amorphous Si3N4 with 4.3 NH2 and 4.3 NH per nm², carrying the product of Mo(CO)6 → Mo(CO)5* + CO, reaction Mo(CO)5* + H2 → Mo(CO)4(H2)* + CO, 1.16 nm² cell by r2SCAN+rVV10 (remark: not checked against measurements; its edge-sharing tetrahedra may be unusually reactive; one patch of a glass that a learned potential made; the slab has a lower form) => reaction energy from the separated reactants to the adsorbed products 0.86 eV, reaction energy from the separated reactants to the separated products 1.09 eV, by-product desorption energy 0.23 eV
cyclo[C(CH3)(SiI2)CHCHCHCH]* → cyclo[C(CH3)(SiI)CHCHCHCH]* + I* on Si-terminated PtSi(011) (b < a < c) by RPBE//rev-vdW-DF2 (remark: not checked against measurements) => energy of reaction with all species adsorbed separately -0.36 eV
CH3NCNCH3* → CH3NCNCH2* + H* on the Si-terminated CoSi2(111) surface by rev-vdW-DF2 (remark: not checked against measurements) => energy of reaction with all species adsorbed separately 0.84 eV
CH3C(CH3)OH* → CH3C(CH2)OH* + H* on Cu(111) by rev-vdW-DF2 (remark: not checked against measurements) => energy of reaction with all species adsorbed separately -0.23 eV
CNC(CH3)NC* → CNC(CH2)NC* + H* on Rh(111) by optB88-vdW//rev-vdW-DF2 (remark: not checked against measurements) => energy of reaction with all species adsorbed separately 0.79 eV
the reaction CCHCO* → CHC* + CO* on Ir(211) by optB88-vdW//rev-vdW-DF2 (remark: not checked against measurements) => energy of reaction with all species adsorbed separately -1.30 eV
amorphous HfO2 surface with an OH density of 6.7 nm⁻², reaction O-H* + PH3 → O-PH2* + H2, 1.19 nm² cell by ωB97M-V//r2SCAN+rVV10 (remark: not checked against measurements; one patch of a glass that a learned potential made) => reaction energy from the separated reactants to the adsorbed products 0.00 eV, reaction energy from the separated reactants to the separated products 0.10 eV, by-product desorption energy 0.09 eV
SiH4* dissociation to SiH3* + H* on (CH3)3CN/Mo(110) with 1.7 (CH3)3CN species/nm², 1.75 nm² cell by RPBE//rev-vdW-DF2 (remark: not checked against measurements; an adsorbed state may be short-lived; it may split as it lands) => energy of reaction with all species adsorbed separately -0.37 eV
reaction cyclo[CH2CH2CH2CH2CH]* → cyclo[CH2CH2CH2CHCH]* + H* on Al-terminated γ-TiAl(110) by RPBE//rev-vdW-DF2 (remark: not checked against measurements) => energy of reaction with all species adsorbed separately -0.09 eV
bare cobalt(0001), reaction HfCp(NMe2)3 → Hf(NMe2)3* + C5H5* (HfCp(NMe2)3 = (cyclopentadienyl)tris(dimethylamido)hafnium), 0.84 nm² cell by optB88-vdW//r2SCAN+rVV10 (remark: not checked against measurements) => adsorbed-product state energy with respect to the isolated reactants (with annealing of the surface) -2.56 eV
N(CH3)3 loss from AlH(N(CH3)3)* to give AlH* + N(CH3)3* on Al3Ta(110) (Al-terminated) by optB88-vdW//rev-vdW-DF2 (remark: this method puts whole depositions too far uphill) => energy of reaction with all species adsorbed separately 0.09 eV
reaction cyclo[C(CH3)CH2CH2CHCH]* → MeCpH* + H* on Ru(0001), MeCpH: 1-methylcyclopentadiene by optB88-vdW//rev-vdW-DF2 (remark: not checked against measurements) => energy of reaction with all species adsorbed separately -0.39 eV
bare tungsten(110), reaction MoF6 → MoF5* + F* at a full inhibitor layer of pyridine (bound by pyridine → C5H4N* + ½ H2; 4.7 per nm²), less one molecule per cell,, 1.48 nm² cell by rev-vdW-DF2//r2SCAN+rVV10 (remark: not checked against measurements; the inhibitors move aside, over an unknown barrier) => reaction energy from the separated reactants to the adsorbed products -2.95 eV
the reaction Ti(CH3CH(CH2)CH3)I3* → Ti(CH3C(CH2)CH3)I3* + H* on Al-terminated Al3Ti(110) by rev-vdW-DF2 (remark: this method puts whole depositions too far uphill) => energy of reaction with all species adsorbed separately 0.45 eV
methylated a-SiO2 representing SiOCH, with surface densities of 2.8 nm⁻² for Si-CH3 and 1.4 nm⁻² for OH, reaction [C2H3O2]* + Ru(dmpd)2 → dmpd* + [C2H3O2]Ru(dmpd) (Ru(dmpd)2 = bis(2,4-dimethylpentadienyl)ruthenium) at a full inhibitor layer of acetic acid (bound by AcOH + OH* → C2H3O2* + H2O; 0.7 per nm²), 1.45 nm² cell by r2SCAN+rVV10 (remark: not checked against measurements; one patch of a glass that a learned potential made; the by-product is still bonded; the slab may have a lower form) => energy of the byproduct-bound intermediate relative to the separated reactants 1.07 eV
Si0.5Ge0.5(100), with OH on each dimer's Si and H on its Ge, on alternate sides of the row, reaction OH* + BuSH → SBu* + H2O (BuSH = butanethiol), 1.22 nm² cell by r2SCAN+rVV10 (remark: not checked against measurements; one random arrangement of the alloy) => reaction energy from the separated reactants to the adsorbed products -0.52 eV, reaction energy from the separated reactants to the separated products -0.02 eV, reaction energy including product desorption, relative to the separated reactants, with the surface annealed -0.15 eV, by-product desorption energy 0.49 eV
step in which adsorbed IrF6 and adsorbed AlCl3 react to give adsorbed IrF5 and adsorbed AlCl3F on Al/Ir-terminated IrAl(110) by RPBE//rev-vdW-DF2 (remark: this method puts whole depositions too far uphill; the surface itself rearranges) => energy of reaction with all species adsorbed separately -2.53 eV
amorphous SiCN:H dielectric whose H atomic fraction is 39% (represented by Si36N22C28H54), reaction Si-C + H2S → Si-SH + H-C of one molecule with one Si-C bond, at one 1.89 Å bond picked for a low transition state and for a low product, with the attacked Si bonded to 1 H, 1 N and 2 C, and the leaving C to 1 H and 3 Si at angles of 90°, 110° and 146° to the bond by rev-vdW-DF2 on r2SCAN+rVV10 geometries (remark: the same calculation in r2SCAN+rVV10 missed its lab check on reaction energies; the glass is a bond-switching model) => energy of the product minus that of the free molecule plus the empty glass -1.59 eV
splitting of Nb(CH3)2Cl* into Nb(CH3)Cl* and CH3* on the NbSi2(10-12) surface with silicon as the outermost layer by r2SCAN+rVV10//rev-vdW-DF2 (remark: this method puts whole depositions too far uphill; the surface itself rearranges) => energy of reaction with all species adsorbed separately -0.70 eV
TiNBr* → TiBr* + N* on TiN(100) (N/Ti-terminated) by optB88-vdW//rev-vdW-DF2 (remark: this method puts whole depositions too far uphill) => energy of reaction with all species adsorbed separately 3.05 eV
otherwise clean, 2×1-reconstructed (001) face of silicon with rebonded steps of type SB, reaction H* + H* → H2(g) (recombinative desorption) at the two atoms of the upper terrace's last dimer (Si-H and Si-H), 4.73 nm² cell by RPBE//r2SCAN+rVV10 (remark: not checked against measurements; the steps were kept buckled, though a level form with spins is lower in some methods) => reaction energy with products still adsorbed 1.63 eV
organosilicate glass (SiCOH) with CH2 as a quarter of its bridges (modelled as Si32C16O48H32), reaction Si-O + HBr → Si-Br + H-O of one molecule with one Si-O bond, at one 1.63 Å bond picked for a low transition state, with the attacked Si bonded to 3 O and 1 C, and the leaving O to 2 Si at an angle of 130° to the bond by rev-vdW-DF2 on r2SCAN+rVV10 geometries (remark: the same calculation in r2SCAN+rVV10 missed its lab check on reaction energies; the glass is a bond-switching model; the attacked bond doesn't fully break) => energy of the product minus that of the free molecule plus the empty glass 0.48 eV
reaction Ni(CH3CH(CH3)NC(CH2)NCH(CH3)CH3)(iPr-amd)* → Ni(iPr-amd)* + CH3CH(CH3)NC(CH2)NCH(CH3)CH3* on Si-terminated NiSi2(111), iPr-amd: N,N'-diisopropylacetamidinate by rev-vdW-DF2 (remark: this method puts whole depositions too far uphill) => energy of reaction with all species adsorbed separately -1.31 eV
CH3N(CH)CH2(a) → CH3NCH2(a) + CH(a), RhAl(110), Al/Rh termination by optB88-vdW//rev-vdW-DF2 (remark: not checked against measurements) => energy of reaction with all species adsorbed separately 0.36 eV
Al(CH3)F2* → Al(CH3)F* + F* on the Al-terminated RuAl(100) surface by r2SCAN+rVV10//rev-vdW-DF2 (remark: this method puts whole depositions too far uphill) => energy of reaction with all species adsorbed separately 1.04 eV
the reaction Rh(acac)2* → Rh(CH3C(O)CHC(CH2)O)(acac)* + H* on Si-terminated MnP-type RhSi(011) (axes b < a < c), acac: acetylacetonate by rev-vdW-DF2 (remark: this method puts whole depositions too far uphill) => energy of reaction with all species adsorbed separately 0.35 eV
the reaction H2O* → OH* + H* on Al/Ni-terminated NiAl(110) precovered with 10.7 O per nm², 0.94 nm² cell by RPBE//rev-vdW-DF2 (remark: not checked against measurements; the surface itself rearranges; an adsorbed state may be short-lived) => energy of reaction with all species adsorbed separately -0.06 eV
CH3N(C)CH2CNCH* → CH3N(C)CH2CNC* + H* on Ni(111) by rev-vdW-DF2 (remark: not checked against measurements) => energy of reaction with all species adsorbed separately -0.22 eV
Co(NO)* → Co* + NO* on the Co/Si-terminated CoSi(100) surface by RPBE//rev-vdW-DF2 (remark: this method puts whole depositions too far uphill) => energy of reaction with all species adsorbed separately 0.36 eV
reaction Ta(CH3O)* + H* → Ta* + CH3OH* on N-terminated ε-TaN(10-11) by r2SCAN+rVV10//rev-vdW-DF2 (remark: this method puts whole depositions too far uphill) => energy of reaction with all species adsorbed separately 2.41 eV
surface reaction Al(CH3CH(CH2)CH3)2Cl(ads) → Al(CH3CH(CH2)CH3)2(ads) + Cl(ads) on Al3Sc(111) with mixed Al/Sc termination by RPBE//rev-vdW-DF2 (remark: this method puts whole depositions too far uphill) => energy of reaction with all species adsorbed separately -0.15 eV
H-passivated AlN(0001), reaction GaCl3(g) + H* → GaCl2* + HCl(g) (exchange with a surface group; the molecule's Cl atom bonds to the surface group's H atom, and the rest of the molecule stays on the surface) at a surface Al atom, H on three top atoms in four, 1.00 nm² cell by rev-vdW-DF2//r2SCAN+rVV10 (remark: not checked against measurements; other bonds change too) => reaction energy from separated reactants to separated products -1.50 eV, reaction energy from separated reactants to adsorbed products, before desorption -1.77 eV, product desorption energy 0.27 eV